Calculated properties

1. PtVTe$_2$ in P2$_1$/c, #14: r2SCAN+rVV10 ρλ along the worst axis 147 ×10⁻¹⁶ Ω m²
2. Mo$_{10}$Si$_5$P in I422, #97: r²SCAN ⟨q$_{Bader}$⟩(Mo) 0.36 e, ⟨q$_{Bader}$⟩(Si) -0.48 e, ⟨q$_{Bader}$⟩(P) -1.22 e
3. KY$_2$MnO$_5$ in Immm, #71: r²SCAN mean atomic spin moment of manganese including its induced spin density 3.94 Bohr magnetons
4. Sr$_2$Co$_2$P$_2$N in C2/m, #12: r²SCAN compression modulus 76 GPa
5. Mg6Ag2Zn in P-3m1: r²SCAN Im ε$_{inter}$ at ħω = 0.5 eV 63, Im ε$_{inter}$ at ħω = 0.75 eV 35, Im ε$_{inter}$ at ħω = 1 eV 40, Im ε$_{inter}$ at ħω = 1.25 eV 55, Im ε$_{inter}$ at ħω = 1.5 eV 47, Im ε$_{inter}$ at ħω = 2 eV 19
6. RaEu$_2$NiO$_5$ in Immm, #71: r2SCAN+U calculated density 8.50 g/cm3, formation energy per atom including spin-orbit coupling -2.698 eV atom⁻¹
7. Sr$_3$FeTa$_2$O$_9$ in C2/m, #12: r2SCAN+U maximum spin moment within an atomic sphere 3.46 Bohr magnetons
8. Th6Mn23-type Y6Fe23 in Fm-3m: r²SCAN reflectance (λ = 450 nm) 51 %, reflectance (λ = 550 nm) 50 %, reflectance (λ = 633 nm) 53 %, reflectance (λ = 650 nm) 53 %
9. WRu3 in P-6m2: r²SCAN plasma frequency 6.98 eV, Fermi velocity v$_F$ (rms) 5.13 ×10⁵ m/s, ρ$_{0λ}$ product 5.67 ×10⁻¹⁶ Ω m², ħω_p,min 6.43 eV, ħω_p (max) 7.24 eV, ρλ product along the best axis 5.34 ×10⁻¹⁶ Ω m²
10. LuTeI in P3m1, #156: r2SCAN+rVV10 shifted to the HSE06 gap refractive index extrapolated to infinite wavelength 2.47, optical permittivity ε$_{opt}$ 6.09, index of refraction at 589 nm 2.67, optical anisotropy Δn in the long-wavelength limit 0.163, double refraction for 589 nm light 0.252, lowest photon energy with direct absorption coefficient α$_{dir}$ ≥ 1 μm⁻¹ 3.29 eV
11. TlNiPdF$_5$ in Imma, #74: r2SCAN+U shifted to the HSE06 gap calculated absorption edge offset above E$_g$ 0.29 eV, lowest photon energy with direct absorption coefficient α$_{dir}$ ≥ 10 μm⁻¹ 5.19 eV, direct absorption coefficient at 589 nm 0.00 per μm, theoretical maximum power conversion efficiency of a 0.5 μm thick solar cell from direct absorption 5.4 %
12. TlLa$_2$NpO$_8$ in P2/m, #10: r²SCAN mean Bader basin volume V$_{Bader}$ of Tl 18.4 Å³, mean Bader basin volume V$_{Bader}$ of La 18.1 Å³, mean Bader basin volume V$_{Bader}$ of Np 13.2 Å³, mean Bader basin volume V$_{Bader}$ of O 13.7 Å³
13. BaSr$_2$ in Immm, #71: r²SCAN magnetic moment 0.00 μ_B/atom
14. KBaPuO4 in I4mm: r2SCAN+U absolute local spin moment on Pu including SOC 2.50 Bohr magnetons
15. Hf3CoAl3Ge2 in P-62m: r²SCAN (remark: metallic, and in good metals electrons carry most of the heat) bulk-to-shear modulus ratio 1.79, longitudinal speed of sound 5.09 km s⁻¹, shear sound velocity 2.88 km s⁻¹, average acoustic velocity 3.20 km s⁻¹, Debye temperature 375 K, theoretical minimum κ$_L$ 0.93 W m-1 K-1
16. Ca5Si2N6 in C2/c: r²SCAN modulus of rigidity (G) 52.4 GPa, Young's modulus of elasticity 135 GPa, Poisson coefficient 0.29, calculated density 3.07 g/cm3, K 104 GPa, A^U 1.0